Compound	Space group	Case	Method	Remark	Result
the aqueous cleavage of the Si-N bond of Si(NH2)2F-NHSiH3 (a cluster model of silicon nitride) by HF2⁻	-	6 further explicit waters, etchant at 1 mol/L, associative path	ωB97M-V/SMD//B3LYP-D4	this method missed its lab check; probably overstates the barrier, as another protonated group would leave first; another path, with a much lower barrier, may be taken instead; ωB97M-V's Si-N barriers are far below those from measured etch rates	Gibbs free energy of activation ΔG‡ at 25 °C for the greatest climb from the reactants or any previously reached minimum (whether or not on the path) 58.2 kJ/mol
clean (101)-oriented anatase-type TiO$_2$ surface	-	surface Ti atom (bonded to 5 O, and to N of the adsorbate; 0.7 Å below the adsorbate-free surface's top heavy atom) beside the adsorbed product of the step Hf(NMe2)3* → Hf(NMe2)2* + NMe2* (earlier: Hf(NMe2)4 dissociates at its bond to NMe2), coverage = 0.86/nm2	r2SCAN on r2SCAN+rVV10 geometries	the product may have lower forms	ground-state Bader charge of Ti 2.25 e
Hf/C co-substituted wurtzite Al$_{0.67}$Sc$_{0.33}$N (4.17% of cation sites Hf, 4.17% of anion sites C)	-	unstressed, one Al$_{30}$Sc$_{16}$Hf$_2$C$_2$N$_{46}$ SQS, uniform polarity inversion across the flat-layer hexagonal state	DFT-PBEsol	not checked against measurements	switching barrier E$_b$ 45.4 meV per formula unit; energy of the polarization-reversed state with respect to the starting state, for a fixed dopant arrangement 7.3 meV per formula unit; half the switched polarization along c 98.2 μC cm⁻²
clean GaP(110)	-	neutral Se atom on P's site, 1.25 nm² cell	r2SCAN+rVV10	-	mean Se–host bond length ⟨d⟩ at a site in the outermost atomic layer 2.48 Å; mean Se–host bond length with Se one atomic layer below the topmost layer 2.52 Å; average Se–host bond length for Se in the third atomic layer 2.54 Å; mean Se-host bond length, fourth atomic layer 2.52 Å; mean Se-host bond distance (Se in the 6th atomic layer) 2.52 Å
anatase TiO$_2$ (I41/amd) with Cl at 3.12% of the O positions and a dopant density of 1.8 × 10²¹ /cm³	-	periodic neutral dopants, r2SCAN lattice of the undoped material, dopant site symmetry m, SOC not included	DFT-r2SCAN	not checked against measurements	E$_F$ relative to the CB edge (undoped host, rigid bands, equal number of added electrons) 0.449 eV; density of states at E$_F$ with the host bands unperturbed and E$_F$ shifted to give the same electron concentration 8.6e+21 per eV per cm³
SiCl$_3$F + HF → SiCl$_2$F$_2$ + HCl (gas-phase protonolysis)	-	-	transition-state theory with Eckart tunneling on PW6B95-D3(BJ)//ωB97X-D3(BJ)	the same calculation in ωB97M-V missed its lab check on rates	log10(k$_∞$/cm³ molecule⁻¹ s⁻¹) at 100 °C -29.2; log10(k$_∞$/cm³ molecule⁻¹ s⁻¹) at 200 °C -25.8; log10(k$_∞$/cm³ molecule⁻¹ s⁻¹) at 300 °C -23.5; log10(k$_∞$/cm³ molecule⁻¹ s⁻¹) at 400 °C -21.9
amorphous In2O3	-	O atom (bonded to 4 In; 3.01 Å from the defect) at an O vacancy (charge 0; the missing O was bonded to 4 In; nearest metals In at 1.7 Å, In at 2.2 Å, In at 2.3 Å, In at 2.6 Å and In at 3.8 Å)	DFT-r2SCAN	such values missed their lab check; a learned potential made the glass; it may ionize in a larger cell; includes a lasting rearrangement of the glass	¹⁷O quadrupolar coupling constant C_Q 2.18 MHz; quadrupolar asymmetry parameter η$_Q$ 0.47
monoclinic HfO$_2$	P2$_1$/c	substitutional Cd on the Hf site, charge state 0	DFT-r2SCAN	-	Bader atomic charge at a single O site (distance to defect centre: 2.1 Å) -1.25 e; 2-atom average of the O net atomic charge (Bader) at 2.2 Å from the defect center -1.29 e; 2-atom average of the O net atomic charge (Bader) at 2.3 Å from the defect center -1.32 e; Bader atomic charge at a single O site (distance to defect centre: 2.4 Å) -1.33 e; Bader atomic charge at a single O site (distance to defect centre: 3.0 Å) -0.70 e; 2-atom average of the Hf net atomic charge (Bader) at 3.4 Å from the defect center 2.65 e
the reaction CCHC(CC)CC* → CCHCCC* + C2* on Al/Ru-terminated RuAl(110)	-	-	harmonic transition-state theory on r2SCAN+rVV10//rev-vdW-DF2	the same calculation in rev-vdW-DF2 missed its lab check on barriers; the slab's lower magnetic state isn't used	log10 of the forward rate constant in s⁻¹ at 200 °C 0.5; log10 of the forward rate constant in s⁻¹ at 300 °C 2.8; log10 of the forward rate constant in s⁻¹ at 400 °C 4.4; log₁₀(k_−1/s⁻¹), reverse step, per site with θ = 1 for each reacting adsorbate, T = 300 °C 3.9
diamond-cubic Ge	Fd-3m	vacancy of Ge next to interstitial F, at the measured lattice, charge -1, spin 1, about Cs symmetry, nucleus: Ge with 3 Ge at 2.45 to 2.50 Å and 1 F at 2.74 Å, with the most spin, mean of 2 alike	DD-PBE0 on HSE06 geometries	the ground state is unsure; probably depends on the cell's size; the isotropic part lacks core polarization	isotropic ⁷³Ge hyperfine constant -97.5 MHz; ⁷³Ge dipolar hyperfine constant T (A∥ = a$_{iso}$ + 2T) -5.93 MHz
Sn on Ga's site with added H near the interface of amorphous Al2O3 on β-Ga2O3(-201)	-	0.5 Å into the β-Ga2O3 from interface 1	DFT-HSE06	one site in one model; includes a wider rearrangement of the stack; not checked against measurements	binding energy (positive if bound) relative to interstitial H 4.3 Å into the β-Ga2O3 (Fermi level at the CBM of β-Ga2O3) 1.87 eV
amorphous In-Ga-Zn oxide (In:Ga:Zn = 3:1:1)	-	In atom (neighbours O at 2.10, 2.21, 2.23, 2.35 and 2.40 Å; H at 1.81 Å; nearest metal Zn at 2.95 Å; 1.81 Å from the defect) at an O vacancy with one H 2.2 Å away (charge -1; as H on metal; the missing O was bonded to 2 In and 1 Zn; the metals nearest to the vacant site are In at 1.6 Å, Zn at 1.7 Å, In at 2.4 Å, Ga at 3.3 Å and In at 3.5 Å)	HSE06 ΔSCF on r2SCAN geometries	not checked against measurements; a learned potential made the glass; it may ionize in a larger cell; metals trap two of the electrons, and in HSE06 such forms are almost never as stable as charge +1; without the cell's charged background, about 0.2 eV higher per unit of positive charge	In 3d core-level binding energy shift relative to the In average in the defect-free film -0.16 eV
a single Ru adatom at a close-packed step of Pd(100)	-	-	transition-state theory on r2SCAN+rVV10 with PBEsol's prefactor	this method missed its lab check on barriers; the adatom is metastable, as it's lower once it enters or rearranges the surface; the slab's magnetism may be an artefact	single-path rate of adatom descent at the step via the hopping mechanism at 25 °C 2.6e-13 s⁻¹; single-path rate of adatom descent at the step via the hopping mechanism at 100 °C 2.9e-08 s⁻¹; single-path rate of adatom descent at the step via the hopping mechanism at 250 °C 0.016 s⁻¹; single-path rate of adatom descent at the step via the hopping mechanism at 400 °C 25 s⁻¹
diamond(100)-(2×1), with one H on each dimer atom, after replacing 15.8 H per nm² by Br	-	A = 1.01 nm² per surface cell	rev-vdW-DF2//r2SCAN+rVV10	a rebuilt layer, which a real surface needn't reach; r2SCAN+rVV10 missed its lab check on level shifts	vacuum level offset between the modified and unmodified surfaces (modified minus unmodified), referenced to the bulk-like region of the slab 1.96 eV
N migration at Pt(111) (toward the bulk)	-	weakest-bound of 5 N adatoms per supercell (10.6 atoms/nm²), from its preferred subsurface site in the top 2.15 Å to its preferred site 2.15 to 4.3 Å below the surface, others still adsorbed	r2SCAN+rVV10 + harmonic transition-state theory on rescaled rev-vdW-DF2 geometries and vibrations	not checked against measurements	lg(k/s⁻¹) at 200 °C 0.4; lg(k/s⁻¹) at 300 °C 2.6; lg(k/s⁻¹) at 400 °C 4.2
cubic Y$_2$O$_3$	Ia$\bar{3}$	Si-N pair (Si$_\text{Y}$–N$_\text{O}$), charge 0, C1 symmetry, atom: the defect's N, with 1 Si, 3 Y and 4 O as neighbours	DFT-r2SCAN	-	Einstein wavenumber ν̃_E in the stiffest direction with the remaining atoms held fixed 692 cm^-1; Einstein wavenumber along the intermediate principal axis (all other atoms fixed) 402 cm^-1; single-atom vibrational frequency in the softest direction with all other atoms frozen 394 cm^-1
polar orthorhombic (Pca21) Hf0.5Zr0.5O2 with Y on 6.25% of the cation sites and W on 3.12% of the cation sites	-	stress-free, one quasi-random Zr15Hf14Y2WO64 cell	DFT (LDA)	not checked against measurements	isotropic aggregate bulk modulus, (K$_V$ + K$_R$)/2 223 GPa; shear modulus G (VRH) 110 GPa
alpha-cristobalite SiO$_2$ (101) surface carrying 4.9 × 10¹⁴ single silanols/cm²	-	band of the bend of OH bonded to Si (mixed with the Si-O stretch of OH bonded to Si; motion of the slab's own bonds; the lower in wavenumber of 2 such; 2 modes per cell) at the reacting site before the step Zn-O-H* + HfCl4 → Zn-O-HfCl3* + HCl (earlier: ZnMe2 binds at O-H and loses Me as CH4, then H2O replaces the grafted group's Me with OH, releasing CH4), A$_{cell}$ = 1.6 nm²	DFT-PBEsol	such values missed their lab check in r2SCAN+rVV10	intensity-weighted centroid of the harmonic frequencies 992 cm^-1
Al(CH$_2$CHCH$_2$)(CH$_3$)$_2$/Ni$_2$Al$_3$(10$\bar{1}$1) (Al-terminated)	-	-	RPBE//rev-vdW-DF2	the same calculation in rev-vdW-DF2 missed its lab check	binding energy to the surface (negative if bound) -1.09 eV; formation energy referenced to solid Al and gas-phase CH$_4$ and H$_2$ 3.94 eV
bond cleavage in adsorbed SiHF$_3$ yielding SiHF$_2$* + F* on the Mo/Si termination of tetragonal MoSi$_2$(110)	-	-	optB88-vdW//rev-vdW-DF2	the same calculation in rev-vdW-DF2 missed its lab check; it probably has a faster way to split	E$_{TS}$ − E$_{IS}$, with the adsorbed reactant as initial state 1.10 eV; E$_{TS}$ − E(gas-phase reactant) 0.04 eV
ordered Hf$_{0.5}$Zr$_{0.5}$O$_2$	Pc	Y-F pair (Y$_\text{Hf}$–F$_\text{O}$), polar orthorhombic phase, Hf and Zr in alternate (001) planes, charge +1, spin 1/2, on the O site with 2 Hf and 1 Zr at a mean 2.11 Å, about C1 symmetry, nucleus: O with 2 Zr at 2.09 to 2.16 Å and 1 Hf at 2.16 Å, 2.73 Å from the atom with the most spin	r2SCAN on HSE06 geometries	a lower, rearranged state exists	¹⁷O C$_Q$ 0.86 MHz; site spin magnetisation (Voronoi-cell integration) 0.051 electrons
gaseous ZnMe(nPr)	-	name: methyl(propyl)zinc	G0W0@ωB97X-D3(BJ)//ωB97X-D3(BJ)	not checked against measurements	binding energy of occupied level 8, counted from the highest, with levels of like energy grouped 14.9 eV; binding energy of occupied level 9, counted from the highest, with levels of like energy grouped 15.4 eV; binding energy of occupied level 10, counted from the highest, with levels of like energy grouped 16.4 eV; binding energy of occupied level 11, counted from the highest, with levels of like energy grouped 16.6 eV; binding energy of occupied level 12, counted from the highest, with levels of like energy grouped 19.1 eV; binding energy of occupied level 13, counted from the highest, with levels of like energy grouped 21.5 eV
amorphous indium-zinc oxide (1:3 In:Zn)	-	O atom (neighbours Zn at 1.92 Å (which has 3 O), Zn at 1.98 Å (4 O), In at 2.15 Å (6 O); 2.23 Å from the defect) at an O vacancy with one H 3.9 Å away (charge -1; as H on metal; the missing O was bonded to 1 In and 3 Zn; the metals nearest to the vacant site are Zn at 1.5 Å, Zn at 1.7 Å, Zn at 1.8 Å, Zn at 2.6 Å and Zn at 2.9 Å)	LAK ΔSCF on r2SCAN geometries	not checked against measurements; a learned potential made the glass; metals trap two of the electrons, and in HSE06 such forms are almost never as stable as charge +1; without the cell's charged background, about 0.2 eV higher per unit of positive charge	O 1s core-level binding energy shift relative to the O average in the defect-free film -0.74 eV
amorphous indium-zinc oxide (1:2 In:Zn)	-	In atom (bonded to 6 O; to 5 O without the defect; 3.85 Å from the defect) at interstitial H (charge -1; as a hydroxyl; nearest metals Zn at 2.4 Å, Zn at 2.4 Å, Zn at 2.4 Å, Zn at 2.4 Å and In at 2.5 Å)	DFT-r2SCAN	such values missed their lab check, which had only other elements; a learned potential made the glass; it may ionize in a larger cell; metals trap two of the electrons, and in HSE06 such forms are almost never as stable as charge +1	¹¹⁵In NQCC (C_Q) -167 MHz; quadrupolar asymmetry parameter η$_Q$ 0.85
bare Cu(100)	-	surface Cu atom (bonded to H and 8 Cu; level with the adsorbate-free surface's top heavy atom; one of 3 alike) beside the adsorbed product of the step N2H4 → NHNH2* + H* (N2H4 dissociates at a bond to H), coverage 0.99 per nm²	RPBE ΔSCF on r2SCAN+rVV10 geometries	the product may have lower forms	Cu 2p3/2 binding energy (referenced to the Fermi level, calibrated to one measured line) 932.70 eV; Cu 2p3/2 core-level shift with respect to the substrate line -0.11 eV
amorphous In-Zn oxide (In:Zn = 1:1)	-	interstitial H (charge -1; with two electrons trapped on metals)	DFT-r2SCAN	not checked against measurements; a learned potential made the glass; without the cell's charged background, about 0.2 eV higher per unit of positive charge; with the core hole its sign may differ; most sites may ionize in a larger cell; some sites aren't minima in HSE06; most sites include a lasting rearrangement of the glass; most sites are probably less stable than at charge +1	initial-state ΔE$_B$(O 1s) (mean for non-hydroxyl O within 4 Å of the defect, referenced to the same atoms in the defect-free cell, averaged over 30 sites) -0.06 eV; initial-state O 1s ⟨E$_B$(with defect) − E$_B$(without defect)⟩ over the same non-OH O atoms within 4 Å of the defect (minimum of 30 sites) -0.24 eV; initial-state O 1s binding energy shift (averaged over non-hydroxyl O within 4 Å of the defect, relative to the same atoms in the defect-free structure, maximum of 30 sites) 0.24 eV
Ta(CH$_3$)$_3$Cl$_2$/Si-terminated TaSi$_2$(10$\bar{1}$2) with an Cl precoverage of 7.9 nm⁻²	-	lateral cell area: 1.53 nm²	RPBE//rev-vdW-DF2	the same calculation in rev-vdW-DF2 missed its lab check on clean surfaces; the surface itself rearranges; the layer rearranges into a lower form than its reference; may include a further rebuilding of the surface; it binds differently on the clean surface	change in adsorption energy relative to the clean surface (positive = weaker binding) -0.61 eV
crystalline Si$_3$Ge (P-4m2) with 7.5×10²⁰ cm⁻³ of Zn impurities at 2.08% Si-site occupancy	-	chemically ordered alloy, neutral supercell dopants, site coordinated by 2 Si + 2 Ge, host r2SCAN lattice constants, mm2 site symmetry, SOC neglected	LAK on r2SCAN geometries	not checked against measurements; another form is close in energy, and other methods may prefer it; its carriers are neither clearly free nor bound	conduction-band shift ΔE$_c$ relative to the undoped crystal, aligned at the host cores 0.076 eV; spectral weight retained by the conduction band edge 97 %; fraction of the conduction band edge state on zinc 1.0 %; E$_c$(minority spin) − E$_c$(majority spin) 0.013 eV
Al(C$_2$H$_5$)$_2$_ads + CuCl_ads → Al(C$_2$H$_5$)$_2$Cl_ads + Cu_ads on mixed Al/Cu-terminated θ-CuAl$_2$(101)	-	-	r2SCAN+rVV10//rev-vdW-DF2	the same calculation in rev-vdW-DF2 missed its lab check; the saddle is only one stage's, and another may be higher; DFT didn't follow the whole path	E$_a$ relative to separately adsorbed reactants 0.01 eV
gaseous BCl2(NEt2)	-	name: dichloro(diethylamino)borane	binary-encounter-Bethe (BEB) theory on Hartree-Fock orbitals with an ωB97M-V threshold	this method missed its lab check	maximum total EI cross section 19.9 Å²
β-Si3N4	P63/m	C on N's site next to C on Si's site, in its lowest form at each charge	DFT-r2SCAN	not checked against measurements	relaxation volume in charge state -1 with the Fermi level at the valence band maximum -1.4 Å^3; relaxation volume in charge state -1 with the Fermi level at the conduction band minimum -3.7 Å^3; change in formation energy per unit tensile biaxial strain in the (001) plane for charge state -1 with the Fermi level at the valence band maximum -80 meV/%; dE_f/dε for uniaxial stress ∥ [100] (ε > 0 in tension, q = -1, E$_F$ = E$_{VBM}$, min. over orientations) -74 meV/%; max. dE_f/dε over orientations (uniaxial stress ∥ [100], tensile ε > 0, q = -1, E$_F$ = E$_{VBM}$) 43 meV/%
wurtzite AlN	-	substitutional As on the Al site, N↑ − N↓ equivalent to 0 μB at q = +2 and 1 μB at q = +1	HISS	one charge is never the lowest (negative U); such values missed their lab check	relaxation energy in charge state +2, from the equilibrium geometry of charge state +1 2.00 eV; dimensionless Huang–Rhys coupling constant S for the defect relaxing in charge state +2 from its charge +1 geometry 24; effective phonon energy at charge +2, +2/+1 configuration coordinate 82 meV; relaxation energy in charge state +1, from the equilibrium geometry of charge state +2 1.47 eV; dimensionless Huang–Rhys coupling constant S for the defect relaxing in charge state +1 from its charge +2 geometry 25; effective phonon energy at charge +1, +2/+1 configuration coordinate 55 meV